We ran DFT-LDA on neutral interstitial H in tetragonal GeLaRu (space group P4/nmm) (cell size N_atoms = 24) and found that its electronic density of states near the Fermi level (within about 0.4 eV) is 0.666 states/eV per atom.
We ran HSE06 hybrid DFT on a neutral O vacancy (4-fold site) in orthorhombic Ca2IrO4 (space group Cmmm) (cell size N_atoms = 28) and found that its electronic density of states near the Fermi level (within about 0.4 eV) is 0.224 states/eV per atom.
We ran v2-sregTM on rhombohedral C7Hf2Ta2V3 (space group R3m) and found that its electronic density of states near the Fermi level (within about 0.4 eV) is 0.370 states/eV per atom.
When Pt at the Pd position (11-fold site) in orthorhombic Ge2Pd7Sn (space group Fmmm) (1 out of 21) is calculated with DFT-LDA, the electronic density of states near the Fermi level (within about 0.4 eV) is 0.336 states/eV per atom.
We ran r2SCAN meta-GGA on NiAs-type CuSn and found that its electronic density of states near the Fermi level (within about 0.4 eV) is 0.317 states/eV per atom.
When monoclinic Hf3S2SeTaTe5 (space group Pm) is calculated with rVV10, the electronic density of states near the Fermi level (within about 0.4 eV) is 0.409 states/eV per atom.
When a neutral Ge vacancy (next to 4 Si) in monoclinic C3Ge3Si4 (space group Cm) (cell size N_atoms = 30) is calculated with r2SCAN meta-GGA, the electronic density of states near the Fermi level (within about 0.4 eV) is 0.158 states/eV per atom.
When Al at the Ni position in triclinic Ni4P4Ta5 (space group P-1) (1 out of 8) is calculated with r2SCAN meta-GGA, the electronic density of states near the Fermi level (within about 0.4 eV) is 0.339 states/eV per atom.